First-principles data

CoPd2Hf in P4/mmm by MS2 => density of states within about 0.2 eV of the Fermi energy 0.336 states/eV per atom, mean Fermi speed 3.492 10⁵ m/s, spin polarization ratio near the Fermi energy -87.40 %, largest atomic spin magnetic moment 1.203 μ_B